First-principles data

| compound | symmetry | functional | remark | average electron effective mass [mₑ] |
|---|---|---|---|---|
| cubic Rb2Pt | Fm-3m, cubic | LDA | - | 0.60 |
| trigonal AsSeCl | P3m1, trigonal | GLLB-SC | - | 0.31 |
| rhombohedral SrPbF4 | R-3m, rhombohedral | mBJ | - | 1.02 |
| orthorhombic ZnTa2O6 (zinc tantalate) | Imm2, orthorhombic | AM05 | doubtful | 0.73 |
| cubic MgZrIrIn | F-43m, cubic | PBEsol | - | 1.05 |
| monoclinic SbAs3S2Se4 | Cm, monoclinic | rVV10 | - | 0.35 |
| NaMgBi | F-43m | r2SCAN | - | 0.04 |
| Rb2Na2ThO4 | C2/m | r2SCAN | - | 0.56 |
| monoclinic K4CaSnSe2Te2 | Pm, monoclinic | mBEEF | - | 0.84 |
| LiLaSe2 | P-3m1 | PBEsol | - | 0.63 |
| tetragonal Mn3ReGa4Si4 | I4mm, tetragonal | SOGGA11 | doubtful: the gap is so narrow that the bands may be inverted | 1.04 |
| tetragonal CuInI4 | I-4, tetragonal | PBEsol | - | 0.32 |
| monoclinic La4S2TeSeH4 | C2/m, monoclinic | PBEsol | - | 0.36 |
| ScAl4N5 | I-4m2 | PBEsol | - | 0.45 |
| orthorhombic RbPSe3 | Immm, orthorhombic | PBEsol | doubtful | 0.75 |
| cubic Ba2RuInO6 | Fm-3m, cubic | PBEsol+U | not the ground state | 1.41 |